Simulation summary

According to PBE, HfTiZr2N4 (space group P-6m2) (1 + 1 superlattice) has a density ρ of 8.448 g cm⁻³, a mean NN distance of 2.240 angstrom, a lattice constant a of 3.128 angstrom, a length of lattice vector c of 10.79 angstrom, an average distance between Hf and its 6 nearest neighbours of 2.258 angstrom and an average distance between Ti and its 6 nearest neighbours of 2.203 angstrom.

According to PBEsol, Cd2SiGeN4 (space group P3m1) (1 + 1 superlattice) has a density ρ of 6.229 g cm⁻³, a mean NN distance of 1.877 angstrom, a lattice constant a of 3.193 angstrom, a length of lattice vector c of 11.52 angstrom, an average Ge nearest-neighbor distance of 1.749 angstrom and an average Si nearest-neighbor distance of 1.636 angstrom.

At the PBE level, NbO<sub>8</sub>TaY<sub>2</sub> (space group P-4m2, no. 115) (2/2 SL) shows a density ρ of 5.360 g cm⁻³, a mean NN distance of 2.026 angstrom, a lattice constant a of 4.020 angstrom, a length of lattice vector c of 22.23 angstrom, an average distance between Nb and its 6 nearest neighbours of 2.011 angstrom and an average distance between Ta and its 6 nearest neighbours of 2.013 angstrom.

According to PBE, IrPd (space group P-6m2, no. 187) (1/1 SL) has a density ρ of 16.68 g cm⁻³, a mean NN distance of 2.745 angstrom, a lattice constant a of 2.745 angstrom, a length of lattice vector c of 4.558 angstrom, an average distance between Ir and its 12 nearest neighbours of 2.760 angstrom and an average distance between Pd and its 12 nearest neighbours of 2.760 angstrom.

At the PBE level, InAlP2 (space group P-4m2) shows a density ρ of 3.610 g cm⁻³, a mean NN distance of 2.442 angstrom, a lattice constant a of 4.044 angstrom, a length of lattice vector c of 5.731 angstrom and an average distance between In and its 4 nearest neighbours of 2.557 angstrom.

According to PBEsol, AgGaSTe (space group P3m1, no. 156) has a density ρ of 6.796 g cm⁻³, a mean NN distance of 2.675 angstrom, a lattice constant a of 3.710 angstrom, a length of lattice vector c of 6.912 angstrom and an average distance between S and its 6 nearest neighbours of 2.643 angstrom.

According to r2SCAN, HfSi<sub>4</sub>Ti<sub>2</sub>Zr (space group Pm, no. 6) (1/1 SL) has a density ρ of 6.162 g cm⁻³, a mean NN distance of 2.532 angstrom, a lattice constant a of 5.144 angstrom, a b-axis length of 3.705 angstrom, a length of lattice vector c of 6.757 angstrom and a conventional unit cell angle β of 91.07 deg.

According to PBE, HfMoCN (space group P3m1) (1 + 1 superlattice) has a density ρ of 10.80 g cm⁻³, a mean NN distance of 2.229 angstrom, a lattice constant a of 3.065 angstrom, a length of lattice vector c of 5.674 angstrom, an average distance between N and its 6 nearest neighbours of 2.274 angstrom and an average distance between C and its 6 nearest neighbours of 2.264 angstrom.

At the PBE level, Li<sub>2</sub>NbO<sub>7</sub>SrTa (space group P4/mmm, no. 123) (2/2 SL) shows a density ρ of 5.562 g cm⁻³, a mean NN distance of 2.047 angstrom, a lattice constant a of 3.978 angstrom, a length of lattice vector c of 18.39 angstrom, an average distance between Ta and its 6 nearest neighbours of 2.000 angstrom and an average distance between Nb and its 6 nearest neighbours of 1.997 angstrom.

According to PBE, AlInSb<sub>2</sub> (space group R3m, no. 160) has a density ρ of 4.815 g cm⁻³, a mean NN distance of 2.740 angstrom, a lattice constant a of 4.545 angstrom, a length of lattice vector c of 22.29 angstrom and an average distance between Sb and its 4 nearest neighbours of 2.785 angstrom.

At the PBE level, full-Heusler Co<sub>2</sub>FeGe shows a density ρ of 8.674 g cm⁻³, a mean NN distance of 2.483 angstrom, a lattice constant a of 5.735 angstrom and an average distance between Ge and its 8 nearest neighbours of 2.483 angstrom. In the lab, it shows a = 5.738 Å (Heusler).

According to PBEsol, Hg2Zn2TeSSe2 (space group P3m1) (3 + 3 superlattice) has a density ρ of 6.774 g cm⁻³, a mean NN distance of 2.493 angstrom, a lattice constant a of 4.173 angstrom, a length of lattice vector c of 41.43 angstrom, an average distance between S and its 4 nearest neighbours of 2.495 angstrom and an average distance between Te and its 4 nearest neighbours of 2.725 angstrom.

According to PBEsol, AsGa<sub>3</sub>PSb (space group Pm, no. 6) (2/2 SL) has a density ρ of 5.139 g cm⁻³, a mean NN distance of 2.424 angstrom, a lattice constant a of 8.132 angstrom, a b-axis length of 4.065 angstrom, a length of lattice vector c of 17.08 angstrom and a conventional unit cell angle β of 90.06 deg.

At the PBEsol level, Al<sub>2</sub>AsGa<sub>2</sub>P<sub>2</sub>Sb (space group C2, no. 5) (1/1 SL) shows a density ρ of 4.111 g cm⁻³, a mean NN distance of 2.412 angstrom, a lattice constant a of 8.036 angstrom, a b-axis length of 11.30 angstrom, a length of lattice vector c of 5.683 angstrom and a conventional unit cell angle β of 135.0 deg.

At the PBE level, AlGaN<sub>2</sub> (space group Pmn2<sub>1</sub>, no. 31) (2/2 SL) shows a density ρ of 4.624 g cm⁻³, a mean NN distance of 1.917 angstrom, a lattice constant a of 3.164 angstrom, a b-axis length of 6.329 angstrom, a length of lattice vector c of 4.474 angstrom and an average distance between Al and its 4 nearest neighbours of 1.908 angstrom.

According to PBE, CsKNa2Au4 (space group Pmmm) (2 + 2 superlattice) has a density ρ of 7.235 g cm⁻³, a mean NN distance of 3.172 angstrom, a lattice constant a of 3.863 angstrom, a b-axis length of 7.793 angstrom, a length of lattice vector c of 15.34 angstrom and an average distance between Cs and its 14 nearest neighbours of 3.783 angstrom.

According to PBEsol, Hf<sub>2</sub>O<sub>8</sub>TiZr (space group P-4m2, no. 115) (2/2 SL) has a density ρ of 8.147 g cm⁻³, a mean NN distance of 2.022 angstrom, a lattice constant a of 3.520 angstrom, a length of lattice vector c of 20.53 angstrom, an average distance between Zr and its 4 nearest neighbours of 2.051 angstrom and an average distance between Ti and its 4 nearest neighbours of 1.979 angstrom.

According to PBEsol, CoGe<sub>2</sub>NiSi<sub>2</sub> (space group R3m, no. 160) (4/4 SL) has a density ρ of 6.432 g cm⁻³, a mean NN distance of 2.344 angstrom, a lattice constant a of 3.858 angstrom, a length of lattice vector c of 38.34 angstrom, an average distance between Si and its 4 nearest neighbours of 2.351 angstrom and an average distance between Ge and its 4 nearest neighbours of 2.398 angstrom.

At the PBE level, AlAsGaP (space group Pmm2, no. 25) (4/4 SL) shows a density ρ of 3.791 g cm⁻³, a mean NN distance of 2.425 angstrom, a lattice constant a of 3.975 angstrom, a b-axis length of 3.975 angstrom, a length of lattice vector c of 22.46 angstrom and an average distance between Ga and its 4 nearest neighbours of 2.436 angstrom.

According to PBE, GePbSi<sub>2</sub>Ti<sub>4</sub> (space group Pmmm, no. 47) (2/2 SL) (remark: doubtful: the cells may differ in a second way, such as a distortion that only some of them made, so their differences needn't come from the stated change) has a density ρ of 6.364 g cm⁻³, a mean NN distance of 2.694 angstrom, a lattice constant a of 3.674 angstrom, a b-axis length of 3.847 angstrom, a length of lattice vector c of 19.48 angstrom and an average distance between Ge and its 12 nearest neighbours of 2.816 angstrom.

According to LDA, AlGaO<sub>8</sub>P<sub>2</sub> (space group C2, no. 5) (2/2 SL) has a density ρ of 2.898 g cm⁻³, a mean NN distance of 1.571 angstrom, a lattice constant a of 6.928 angstrom, a b-axis length of 6.945 angstrom, a length of lattice vector c of 13.65 angstrom and a conventional unit cell angle β of 90.02 deg.

At the PBEsol level, Pd2SnPtTe4 (space group Pm) (1 + 1 superlattice) shows a density ρ of 9.171 g cm⁻³, a mean NN distance of 2.652 angstrom, a lattice constant a of 6.896 angstrom, a b-axis length of 4.107 angstrom, a length of lattice vector c of 7.041 angstrom and a conventional unit cell angle β of 109.7 deg.

According to PBEsol, C<sub>2</sub>NbPbSi<sub>2</sub>Sn<sub>2</sub> (space group Pm, no. 6) (1/1 SL) has a density ρ of 7.316 g cm⁻³, a mean NN distance of 2.207 angstrom, a lattice constant a of 4.409 angstrom, a b-axis length of 3.122 angstrom, a length of lattice vector c of 10.25 angstrom and a conventional unit cell angle β of 96.63 deg.

According to PBEsol, SrCaH4 (space group P4/mmm) (1 + 1 superlattice) has a density ρ of 2.517 g cm⁻³, a mean NN distance of 2.388 angstrom, a lattice constant a of 3.939 angstrom, a length of lattice vector c of 5.600 angstrom, an average distance between Ca and its 8 nearest neighbours of 2.374 angstrom and an average distance between Sr and its 8 nearest neighbours of 2.461 angstrom.

At the r2SCAN level, Nb2Mo2W2IrPt (space group P1) (2 + 2 superlattice) shows a density ρ of 14.65 g cm⁻³, a mean NN distance of 2.571 angstrom, a lattice constant a of 5.031 angstrom, a b-axis length of 5.038 angstrom, a length of lattice vector c of 5.064 angstrom and an average distance between Mo and its 14 nearest neighbours of 2.931 angstrom.

At the LDA level, GePbS<sub>2</sub>Se<sub>2</sub>Sn<sub>2</sub> (space group P4/mmm, no. 123) (2/2 SL) shows a density ρ of 6.459 g cm⁻³, a mean NN distance of 2.786 angstrom, a lattice constant a of 4.065 angstrom, a length of lattice vector c of 23.01 angstrom, an average distance between Pb and its 6 nearest neighbours of 2.921 angstrom and an average distance between Ge and its 6 nearest neighbours of 2.829 angstrom.

At the PBEsol level, Mg<sub>3</sub>S<sub>2</sub>Se (space group R3, no. 146) shows a density ρ of 2.527 g cm⁻³, a mean NN distance of 2.464 angstrom, a lattice constant a of 7.081 angstrom, a length of lattice vector c of 19.61 angstrom and an average distance between Mg and its 4 nearest neighbours of 2.488 angstrom.

According to PBE, Mg<sub>2</sub>SSe (space group Pmc2<sub>1</sub>, no. 26) has a density ρ of 2.659 g cm⁻³, a mean NN distance of 2.498 angstrom, a lattice constant a of 4.154 angstrom, a b-axis length of 7.195 angstrom, a length of lattice vector c of 6.671 angstrom and an average distance between Mg and its 4 nearest neighbours of 2.531 angstrom.

At the PBE level, InGaN2 (space group Cm) shows a density ρ of 6.380 g cm⁻³, a mean NN distance of 2.024 angstrom, a lattice constant a of 12.49 angstrom, a b-axis length of 3.390 angstrom, a length of lattice vector c of 5.911 angstrom and a conventional unit cell angle β of 117.8 deg.

According to PBEsol, AlAs<sub>2</sub>GaSc<sub>2</sub>V<sub>2</sub> (space group Pm, no. 6) (1/1 SL) has a density ρ of 5.621 g cm⁻³, a mean NN distance of 2.560 angstrom, a lattice constant a of 5.170 angstrom, a b-axis length of 3.729 angstrom, a length of lattice vector c of 6.717 angstrom and a conventional unit cell angle β of 90.09 deg.

According to PBE+D3(BJ), 1T-Se<sub>2</sub>Ti has a density ρ of 5.559 g cm⁻³, a mean NN distance of 2.541 angstrom, a lattice constant a of 3.481 angstrom, a length of lattice vector c of 5.857 angstrom and an average distance between Ti and its 6 nearest neighbours of 2.541 angstrom. When it is measured, the density is 5.26 g/cm³ (hexagonal) and a = 3.54, c = 6.01 Å (1T).

According to PBEsol, HfN<sub>4</sub>Pb<sub>2</sub>Ti (space group Cm, no. 8) (1/1 SL) has a density ρ of 8.707 g cm⁻³, a mean NN distance of 2.032 angstrom, a lattice constant a of 9.749 angstrom, a b-axis length of 6.022 angstrom, a length of lattice vector c of 5.406 angstrom and a conventional unit cell angle β of 123.1 deg.